gaseous LaF (name: lanthanum monofluoride) was studied in ωB97M-V//ωB97X-D3(BJ) (remark: spin-contaminated), where its change in the anion's energy on relaxing from the neutral's geometry equals 0.01 eV. Within r2SCAN, diffusion of the Si vacancy in bulk tetragonal MoSi2 (remark: this method missed its lab check) is found to have a migration barrier of 0.58 eV. Within r2SCAN+rVV10, the reaction Si-H + H2 → Si-H + H2 of one molecule with one Si-H bond in hydrogenated amorphous silicon carbonitride (SiCN:H) with 39% H (modelled as Si36N22C28H54) (at one 1.46 Å bond picked for a low product, with the attacked Si bonded to 1 H and 3 N, and the leaving H to 1 Si) (remark: this method missed its lab check on reaction energies; the glass is a bond-switching model; an exchange, so it measures only a rearrangement of the glass) is found to have a free energy of reaction (each gas at 1 bar, with the by-product removed to the gas, 25 °C) of -0.41 eV, a free energy of reaction (each gas at 1 bar, with the by-product removed to the gas, 400 °C) of -0.41 eV and a free energy of reaction (each gas at 1 bar, with the by-product removed to the gas, 900 °C) of -0.42 eV. one Mo atom on free-standing pristine graphene, at 4% biaxial tension was studied in HSE06+rVV10 on r2SCAN+rVV10 geometries (remark: not checked against measurements; assumes that the spin changes freely), where its barrier to pass through the sheet from where it lands equals 5.21 eV. a single gas-phase pair of neutral Si and I atoms (lowest-lying state found, measured from the free-atom dissociation limit) was studied in scalar-relativistic MP2 (remark: not checked against measurements), where its interaction energy (1 Å apart) equals 133.7 eV, its interaction energy (1.1 Å apart) equals 91.60 eV, its interaction energy (1.2 Å apart) equals 63.37 eV, its interaction energy (1.3 Å apart) equals 43.43 eV, its interaction energy (1.4 Å apart) equals 29.02 eV and its interaction energy (1.5 Å apart) equals 18.65 eV. Within HSE06 on r2SCAN geometries, an extra Na atom in silicon-rich hydrogenated amorphous silicon nitride (SiN:H) with 13% H (Fermi level at mid-gap) (remark: not checked against measurements; the glass is a bond-switching model) is found to have a most stable charge state of 1 e. Within r2SCAN, Cu migration by the vacancy mechanism in Ti2AlC [P63/mmc] (on Al's site, paired with a vacancy of Al) (remark: not checked against measurements; activation energies built on it missed their lab check) is found to have a migration barrier (within the (001) plane) of 0.93 eV and a top of the highest hop in which the guest moves (above the lowest guest-vacancy pair) of 0.42 eV. The reaction [C2H3O2]* + HfCp2Cl2 → Cl* + [C2H3O2]Hf(C5H5)2Cl* (HfCp2Cl2 = dichlorobis(cyclopentadienyl)hafnium) at a full inhibitor layer of acetic acid (bound by AcOH + OH* → C2H3O2* + H2O; 6.7 per nm²), less one molecule per cell, on amorphous HfO2 surface with an OH density of 6.7 nm⁻² (at a gas pressure of 10 Pa, in a 1.19 nm² simulation cell) was studied in transition-state theory on r2SCAN+rVV10 (remark: not checked against measurements; an unconfirmed saddle; one patch of a glass that a learned potential made; the product can fall back, so it assumes a further step that takes 1 s; with estimated vibrations), where its log10 of the net rate per site in s⁻¹, ignoring competing reactions (150 °C) equals -16.8, its log10 of the net rate per site in s⁻¹, ignoring competing reactions (250 °C) equals -16.2 and its log10 of the net rate per site in s⁻¹, ignoring competing reactions (350 °C) equals -15.7. gaseous AlH2Me (name: dihydrido(methyl)aluminium) was studied in B2GP-PLYP-D3(BJ)//ωB97X-D3(BJ) (remark: not checked against measurements), where its adiabatic electron affinity equals 0.09 eV and its anion vertical detachment energy equals 0.75 eV. Within harmonic transition-state theory on RPBE//rev-vdW-DF2, AlH(N(CH3)3)(ads) → AlH(ads) + N(CH3)3(ads) on IrAl(110) (Al/Ir-terminated) (remark: the saddle has no imaginary mode on a rigid slab) is found to have a log10 of the backward rate constant in s⁻¹ (300 °C, per site at unit coverages) of 8.0. H2 adsorbed on a full inhibitor layer of iodoethane (bound by EtI + H* → C2H5* + HI; 4.5 per nm²) on amorphous Al2O3 surface with an OH density of 7.2 nm⁻² (at a gas pressure of 10 Pa, in a 1.11 nm² simulation cell) was studied in transition-state theory on r2SCAN+rVV10 (remark: this method missed its lab check on layers' densities and losses; one patch of a glass that a learned potential made; the slab has a lower form), where its log10 of the equilibrium fractional coverage by the intact molecule, ignoring reactions (250 °C) equals -7.8. the gas-phase dissociative ionization e⁻ + MnO(OH) → MnO⁺ + OH + 2 e⁻ was studied in PBE0-D3(BJ)//ωB97X-D3(BJ) (remark: not checked against measurements), where its thermochemical threshold energy at 0 K equals 12.18 eV. Within a collision-limit estimate on r2SCAN-D4//PBE0-D3(BJ), the gas-phase reaction Fe(dmp)3 → Fe(dmp)2 + dmp (dmp: 3-dimethylaminopropyl) (remark: not checked against measurements; a ground state's spin is unsure) is found to have a log10 of an upper bound on the high-pressure rate constant in s⁻¹ (200 °C) of 5.1, a log10 of an upper bound on the high-pressure rate constant in s⁻¹ (300 °C) of 8.1 and a log10 of an upper bound on the high-pressure rate constant in s⁻¹ (400 °C) of 10.2. Within CCSD(T)//ωB97X-D3(BJ), the gas-phase ion-pair formation e⁻ + SbH2(OMe) → SbH2⁻ + OCH3⁺ (rearranged) + e⁻ (remark: not checked against measurements) is found to have a thermochemical threshold energy at 0 K of 8.60 eV. Within HSE06 on r2SCAN geometries, 4H-SiC (P63mc) doped with 7.6×10²⁰ cm⁻³ Al (1.56% of the Si sublattice) (neutral dopant in a periodic supercell, hexagonal site with 4 C neighbors, undoped r2SCAN lattice parameters, 3m site symmetry, without SOC) (remark: this method missed its lab check; another form is close in energy, and other methods may prefer it) is found to have a calculated change in the band gap on doping (between the host-like band edges) of -0.068 eV. a gas-phase ligand-exchange intermediate (reactants ZnCl2 + Al(CH3)3, products Zn(CH3)Cl + Al(CH3)2Cl) (singlet spin state, old bonds retained alongside the new) was studied in ωB97X-D3(BJ), where its Al-Cl distance (bond that the reaction forms) equals 2.29 Å and its Al-Cl Mayer bond order (bond that the reaction forms) equals 0.55.